Calculated properties

Lu2ScNbO7 in Cm / r2SCAN / formation energy: -3.57 eV/atom
Co₃Ru₂ in #123 / PBEsol / transverse speed of sound in a polycrystal: 3.859 km/s / elastic Debye temperature: 565.5 K
AuIn₃As₂S₂ in #115, with the lattice vectors of AgIn₃As₂S₂ / r2SCAN / calculated band gap: 0.00 eV
C₄H₁₀F₄GeS₂ in #14, under an applied pressure of 4.5 GPa / PBEsol+D3(BJ) (remark: doubtful) / mean electron effective mass: 2.41 m_e
Cd₅OTe₄ in #119, under an applied pressure of 1.5 GPa / HSE06 / calculated band gap: 1.30 eV
MnCl₂ in #125 / LMBJ (remark: doubtful) / hole mass (harmonic mean over directions): 6.121 m_e
NbCu₂Al in #123 / AM05 / density of states within about 0.2 eV of the Fermi level: 0.630 states/eV per atom / mean Fermi velocity: 4.876 10⁵ m/s
SnTiSSe₃ in #6 / BEEF-vdW / volume: 26.7 Å³/atom
VPt in #123 / optPBE-vdW / density of states within about 0.2 eV of the Fermi level: 0.766 states/eV per atom / mean Fermi velocity: 4.230 10⁵ m/s
C48H20Cl4 in P-1 / HSE06+D3(BJ) / calculated smallest direct gap: 2.817 eV
Ta₂O₅ in #12, under an applied pressure of 6 GPa / TPSSh / calculated band gap: 3.07 eV; vs experiment: Ta2O5 (phase not stated) at ambient pressure: band gap 3.9 eV
ZrNiCuSi2 in I-4m2 / PBEsol / volume: 13.7 Å³/atom
ordered Ga₀.₃₇₅Al₀.₆₂₅P₀.₁₂₅As₀.₈₇₅ in #160, under an applied pressure of 3 GPa / r2SCAN / volume: 21.7 Å³/atom
Hf5Pt4Au in P4/mmm / PBEsol / calculated band gap: 0.00 eV
cinnabar-type HgSe, +1.2% [112̄0]/[11̄00] shear strain / HSE06+D3(BJ) / calculated smallest direct gap: 1.510 eV / hole mass (harmonic mean over directions): 1.115 m_e / median energy of the optical transitions: 4.245 eV; vs experiment: unstrained HgSe (F-43m): band gap 0.0 eV (zero-gap material); unstrained HgSe (zinc blende, F-43m): hole mass 0.78 m_e
Ga₅Te₆ in #12 / r2SCAN / elastic Debye temperature: 230.6 K